{"formula": "intermetallic BaLaZn2Sn2", "sg": "P-3m1, #164", "xc": "GGA-PBEsol", "remark": "doubtful", "Drude plasma energy (along c) [eV]": 0.772, "resistivity times mean free path, ρλ (along c) [10⁻¹⁶ Ω m²]": 288.0}
{"formula": "Ta2AuSi (tantalum gold silicide)", "sg": "P4/mmm, #123", "xc": "r²SCAN", "remark": "doubtful", "Drude plasma energy (along c) [eV]": 3.839}
{"formula": "intermetallic YTi2", "sg": "R-3m, #166", "case": "at the lattice parameters of YSc2", "xc": "GGA-PBEsol", "remark": "doubtful", "Drude plasma energy (along c) [eV]": 2.092}
{"formula": "intermetallic YTiRuAg", "sg": "P4mm, #99", "xc": "r²SCAN", "remark": "doubtful", "Drude plasma energy (along c) [eV]": 3.624}
{"formula": "intermetallic La3Ga", "sg": "I4/mmm, #139", "xc": "GGA-PBEsol", "remark": "doubtful", "Drude plasma energy (along c) [eV]": 4.366}
{"formula": "Ga2AlN2As", "sg": "P3m1", "xc": "r²SCAN", "remark": "doubtful", "Drude plasma energy (along c) [eV]": 1.802, "resistivity times mean free path, ρλ (along c) [10⁻¹⁶ Ω m²]": 84.79}
{"formula": "intermetallic WPtAl", "sg": "P4/nmm, #129", "xc": "r²SCAN", "remark": "doubtful", "Drude plasma energy (along c) [eV]": 3.568}
{"formula": "Ti2PtN (titanium platinum nitride)", "sg": "R-3m, #166", "case": "at the lattice parameters of Ti2RhN", "xc": "r²SCAN", "remark": "doubtful", "Drude plasma energy (along c) [eV]": 2.243}